First-principles data

1. interstitial O near the interface of Al2O3 on cation-terminated In0.5Ga0.5As(001), 0.7 Å into the In0.5Ga0.5As from interface 2, the lower cation-terminated (001) face of In0.5Ga0.5As against Al2O3, bonded to 1 As + 1 In at charge +2, bonded to 1 Al + 1 Ga + 1 In at charge -2: HSE06 (remark: one site in one model; one charge is only metastable; this method missed its lab check) position of the vertical +2 → +1 level above the top of the valence band of In0.5Ga0.5As -0.10 eV, relaxation energy after the vertical transition from charge +2 to +1 0.43 eV, offset ΔQ of the potential energy minima in the configuration coordinate diagram, +2/+1 4.9 amu^½ Å
2. an In vacancy near the interface of pseudomorphic In0.5Ga0.5As on InP(001), 0.8 Å into the InP from interface 1, at a site bonded to 2 As + 2 P: HSE06 (remark: one site in one model; one charge is only metastable; the defect moves or rebonds away from this site; a broken-symmetry spin state; this method missed its lab check; includes rebonding) position of the vertical 0 → -1 level above the top of the valence band of In0.5Ga0.5As 1.04 eV, relaxation energy after the vertical transition from charge 0 to -1 0.46 eV, offset ΔQ of the potential energy minima in the configuration coordinate diagram, 0/-1 26.6 amu^½ Å